When an ordered monolayer of the carboxylic acid C12H25NO2 (R-COOH → RCOO* + ½ H2, R = 11-aminoundecyl) on unfunctionalized NiAl(110) (areal density 4.33 nm⁻², 1-molecule supercell) is calculated with optB88-vdW on rev-vdW-DF2 geometries (remark: not checked against measurements; noisy by about 0.05 eV), the work function Φ of the uncoated substrate is 4.89 eV.
We ran hybrid DFT (HSE06) on chromium on the germanium site in argutite (germanium dioxide) (lowest-energy configuration for each charge state) (remark: the supercell may bias an open shell's anisotropy; not checked against measurements) and found that its dE_f/dε for biaxial strain in the (001) plane, tension positive, q = 0 is 19 meV/% and its strain coefficient of the formation energy for uniaxial stress along [100], tension positive, charge state q = 0 is 5 meV/%.
When interstitial manganese in germanium-I (at the measured lattice, charge +2, spin 5/2, about Td symmetry, nucleus: Mn with 10 Ge at 2.57 to 2.88 Å, part of the defect and with the most spin) is calculated with PBEsol on HSE06 geometries (remark: transition-metal guests' couplings missed their lab check; the orbital term is left out, and may be large), the isotropic ⁵⁵Mn HFC a_iso is -67.5 MHz and the axial hyperfine constant b(⁵⁵Mn) (A∥ = A_iso + 2b) is 0.00 MHz.
When the gas-phase protolysis RuCl4 + (CH3)2NNH2 → Ru(CH3N(CH3)NH)Cl3 + HCl is calculated with PBE0-D3(BJ)//ωB97X-D3(BJ) (remark: the same calculation in ωB97M-V missed its lab check on transition metals' reaction enthalpies; a ground state's spin is unsure), the ΔH_rxn at 298 K is -65.2 kJ/mol.
When B on Si's site next to C on Si's site in 3C-SiC [F-43m] (in its lowest form at each charge) is calculated with DD-r2SCAN (remark: the pair may not be bound; not checked against measurements), the minimum eigenvalue of the elastic dipole tensor P(q = -1), electron chemical potential at the VBM (positive for a defect that expands the host) is -23.0 eV, the intermediate principal value of the elastic dipole tensor (positive = expansive) for charge state -1, Fermi level at the VBM is -22.8 eV and the P_1 in the -1 charge state for E_F = E_v (elastic dipole principal values ordered P_1 ≥ P_2 ≥ P_3, positive for dilatation of the crystal) is -22.5 eV.
When gallium on the aluminum site next to a missing aluminum atom in α-alumina (charge 0, spin 3/2, about C1 symmetry, nucleus: O with 4 Al at 1.86 to 2.07 Å, 5.56 Å from the atom with the most spin) is calculated with DD-PBE0 on HSE06 geometries (remark: a state with opposed spins is lower; the ground state is unsure), the ¹⁷O A_iso is -12.8 MHz, the anisotropic ¹⁷O hyperfine coupling constant b (A∥ = a + 2b) is -8.01 MHz, the ¹⁷O quadrupolar coupling constant C_Q is 3.40 MHz and the Voronoi spin population of the atom is 0.136 electrons.
We ran DD-RSH-CAM on scandium on the magnesium site in ordered Mg0.25Zn0.75Se [P-43m] (alloy with an ordered atomic arrangement) (remark: this method missed its lab check on levels) and found that its zero-phonon line (ZPL) for hole capture at q = 0 is 3.13 eV, its Franck–Condon shift for hole capture at charge 0 is 0.32 eV, its average phonon energy for hole capture in charge state 0 is 25 meV, its lower-bound estimate of the Huang–Rhys parameter S for hole trapping in charge state 0 is 12.5, its classical barrier for nonradiative hole capture in charge state 0 is 6.27 eV and its emission peak energy for radiative hole capture in charge state 0 is 2.81 eV.
We ran RPBE on tantalum diffusion along the Σ9 (114)[1-10] symmetric tilt grain boundary in bcc Mo (remark: the same calculation in r2SCAN missed its lab check) and found that its energy of the segregated solute minus that at its most stable site in bulk Mo is -0.39 eV.
We ran harmonic transition-state theory on optB88-vdW//rev-vdW-DF2 on the reaction TiCp2* + H* → Ti(Cp)* + CpH* on Si-terminated C49-TiSi2(021) (axes a < c < b) (remark: the same calculation in rev-vdW-DF2 missed its lab check on barriers; the saddle is only one stage's, and another may be higher; DFT didn't follow the whole path) and found that its log₁₀(k_−1/s⁻¹), reverse step, per site with θ = 1 for each reacting adsorbate, T = 300 °C is -0.8.
When Cl-doped 2H-MoS2 (P63/mmc) with 2.08% of S sites substituted (7.7×10²⁰ cm⁻³) (bulk layered crystal, periodic neutral dopants, undoped r2SCAN+rVV10 lattice, site symmetry m, no SOC) is calculated with r2SCAN on r2SCAN+rVV10 geometries (remark: not checked against measurements; another form is close in energy, and other methods may prefer it), the fraction of the conduction band edge state on chlorine is 1.5 % and the minority-spin CBM minus majority-spin CBM is 0.053 eV.
We ran TASK on r2SCAN geometries on 4H-SiC (space group P6₃mc) in which Pb replaces 6.25% of the C atoms (3.0×10²¹ cm⁻³) (ordered neutral h-site dopants, 4 Si neighbors, undoped-host lattice (r2SCAN), site sym. 3m, w/o SOC) (remark: not checked against measurements; the structure may be peculiar to so small a cell; another form is close in energy, and other methods may prefer it; the doped cell is a semimetal) and found that its ΔE_V on doping (host-core aligned) is -0.351 eV, its unfolded weight at the valence band edge E_v is 70 % and its Pb contribution to the valence band maximum is 0.4 %.
We ran B3LYP-D4/C-PCM on the transition state in the aqueous cleavage of the Si-Ge bond of Si(GeH3)3-GeH3 (a cluster model of SiGe) by HF with H3O⁺ (3 further explicit waters, etchant at 1 mol/L, its parts already together, direct path with no adduct; at this point: Si-F forms, Si-Ge breaks and 3 H transfers) and found that its length of the Si–Ge bond to the leaving group is 3.434 Å, its imaginary frequency magnitude is 42 cm-1, its forming Si–F bond distance is 1.701 Å and its angle between the forming bond and the leaving-group bond is 178 deg.
We ran rev-vdW-DF2 on a bilayer of α-In2Se3-type In2Te3 (fourfold side down) midway between AbBcA BaAcB and AbBcA CbBaC stacking (sites lettered from the bottom, anions in capitals) (remark: not checked against measurements; rough, as the gap is nearly or fully closed; a layer's own planes slip at some shifts, so it may keep its form only by symmetry; sensitive to the choice of valence shells) and found that its relative energy with respect to AbBcA BaAcB stacking is 26.31 meV per unit cell and its interlayer distance between facing atomic planes is 3.298 Å.
We ran ωB97X-D3(BJ) on gaseous Ta(CH2SiMe3)Cl4 (name: tetrachloro(trimethylsilylmethyl)tantalum) and found that its Ta(center)–C(ligand) distance is 2.085 Å, its shortest central atom–ligand distance d(Ta–Cl) is 2.280 Å, its longest Ta(center)–Cl(ligand) distance is 2.319 Å, its smallest C–Ta–Cl bond angle is 89 deg, its maximum C-Ta-Cl angle is 117 deg and its narrowest Cl–Ta–Cl angle is 89 deg.
When wurtzite AlN with Y on 8.33% of the cation sites ((0001) film at +3% biaxial strain, one quasi-random Al44Y4N48 cell, uniform polarization reversal through the layered hexagonal structure) is calculated with DFT (PBEsol) (remark: the same calculation in r2SCAN+rVV10 missed its lab check; real films switch at far lower fields), the homogeneous-switching coercive field from the path's steepest slope, forward is 19.2 MV/cm and the intrinsic coercive field from the maximum slope of the switching path, backward is 19.2 MV/cm.
When an O atom (bonded to 1 Ga and 3 Zn; 3.64 Å from the defect) at interstitial H (charge +1; as a hydroxyl; nearest metals Zn at 2.4 Å, Zn at 2.4 Å, Zn at 2.5 Å, Ga at 2.6 Å and Zn at 2.6 Å) in amorphous InGaZnO_x (In/Ga/Zn molar ratio 1/3/6) is calculated with DFT (r2SCAN) (remark: not checked against measurements; a learned potential made the glass; without the cell's charged background, about 0.2 eV higher per unit of positive charge; with the core hole its sign may differ), the initial-state oxygen 1s core-electron binding energy minus its mean value in the film without defects is 0.22 eV and the initial-state contribution to the O 1s binding energy shift, referenced to the same atom with no defect present is -0.07 eV.
We ran PBEsol on HSE06 geometries on mercury on the silicon site in zinc-blende Si0.5Ge0.5 [F-43m] (an ordered alloy, charge 0, spin 1, about C3v symmetry, nucleus: Si with 4 Ge at 2.37 to 2.40 Å, 4.78 Å from the atom with the most spin, mean of 3 alike) (remark: the ground state is unsure) and found that its Voronoi spin population of the atom is 0.017 electrons.
When interstitial palladium in c-boron arsenide is calculated with hybrid DFT (HSE06) (remark: a lower state may be missing; a further charge may be stable; this method missed its lab check), the only stable charge state q is 0.00 e.
We ran hybrid DFT (HSE06) on near-interfacial V_O in an amorphous La2O3/SiO2 bilayer, both layers amorphous (a-SiO2 side of interface 1, d = 1.6 Å) (remark: one site in one model; the defect moves or rebonds away from this site; this method missed its lab check) and found that its ε(+2/0) − E_VBM, a-La2O3 is 2.52 eV.
We ran DFT (r2SCAN) on an O atom (bonded to 1 In, 1 Ga and 2 Zn; to 1 In, 1 Ga and 1 Zn without the defect; 3.82 Å from the defect) at interstitial H (charge -1; as a hydroxyl; nearest metals Ga at 2.4 Å, In at 2.7 Å, Ga at 3.0 Å, Ga at 3.3 Å and Ga at 3.4 Å) in amorphous InGaZnO_x (In/Ga/Zn molar ratio 1/4/1) (remark: not checked against measurements; a learned potential made the glass; metals trap two of the electrons, and in HSE06 such forms are almost never as stable as charge +1; includes a lasting rearrangement of the glass; without the cell's charged background, about 0.2 eV higher per unit of positive charge; with the core hole its sign may differ) and found that its initial-state oxygen 1s core-electron binding energy minus its mean value in the film without defects is 0.51 eV and its initial-state contribution to the O 1s binding energy shift, referenced to the same atom with no defect present is 1.03 eV.
When atomic I adsorbed on Si-terminated MnP-type RhSi(011) (axes b < a < c) precovered with 20.2 Rh per nm² (1.58 nm² cell) is calculated with RPBE//rev-vdW-DF2 (remark: the same calculation in rev-vdW-DF2 missed its lab check on clean surfaces), the adsorption energy E_ads (negative = bound) is -2.95 eV and the coverage-induced change in adsorption energy from the clean surface (positive if weaker) is -1.04 eV.
When nickel on the aluminum site in wurtzite aluminum nitride [P6_3mc] (charge -1, spin 1, about Cs symmetry, nucleus: N with 3 Al at 1.85 Å and 1 Ni at 2.03 Å, 2.03 Å from the atom with the most spin) is calculated with DD-PBE0 on HSE06 geometries, the isotropic ¹⁴N hfcc is 7.36 MHz, the ¹⁴N anisotropic hyperfine constant b (A∥ = a + 2b) is 1.88 MHz, the ¹⁴N nuclear quadrupole coupling constant is 0.63 MHz and the Voronoi spin population of the atom is 0.064 electrons.
We ran HISS on an N vacancy near the interface of Si4O5N2 on Si(001) (1.7 Å into the amorphous Si4O5N2 from interface 1, at a site bonded to 3 Si) (remark: one site in one model; the carrier is trapped on other atoms nearby; its rebonding leaves an atom further out short of a bond; not converged with the cell's size; the same calculation in HSE06 missed its lab check) and found that its Hubbard U of the defect level, U_eff, with q = 0 as the middle charge state is 0.20 eV.
When Ni at the Mo/TaN coincidence phase boundary, (110) plane of Mo against the N-terminated (0001) plane of WC-type TaN (Γ = 1/1.05 atoms/nm², 15:14 interface supercell, twisted by 0.4°, TaN lattice strained 1.4% and -0.7%) is calculated with DFT (r2SCAN) (remark: not checked against measurements; an idealized interface, with no sites tried inside the TaN; the fracture surfaces are metastable), the surface segregation energy, substitutional solute in bulk Mo to the TaN fracture surface, negative if bound is -0.83 eV.